DFT results

According to strained cells' stresses (r2SCAN+rVV10), ordered Mg₀.₂₅Cd₀.₅Zn₀.₂₅Se in #121 (temperature: 600, bands: hse06, carriers: electrons, doping: 19) has an input longitudinal modulus for the AMSET calculation of 80 GPa. According to strained cells' stresses (r2SCAN), FeSi2 in Cmce has an input longitudinal modulus for the AMSET calculation of 394 GPa. According to strained cells' stresses (r2SCAN), Mg3WN4 in Pmn21 has an input longitudinal modulus for the AMSET calculation of 212 GPa. According to strained cells' stresses (r2SCAN), ZnSb2O4 in P42/mbc has an input longitudinal modulus for the AMSET calculation of 78 GPa. At the strained cells' stresses (r2SCAN+rVV10) level, HgCd₂S₃ in #36 (temperature: 300, bands: hse06, carriers: holes, doping: 19) shows an input longitudinal modulus for the AMSET calculation of 82 GPa. At the strained cells' stresses (r2SCAN) level, half-Heusler LiAlSi shows an input longitudinal modulus for the AMSET calculation of 150 GPa. At the strained cells' stresses (r2SCAN+rVV10) level, ordered Mg₀.₅Cd₀.₅SnAs₂ in #82 shows an input longitudinal modulus for the AMSET calculation of 90 GPa. According to strained cells' stresses (r2SCAN+rVV10), Sr₃Al₂P₄ in #15 has an input longitudinal modulus for the AMSET calculation of 103 GPa.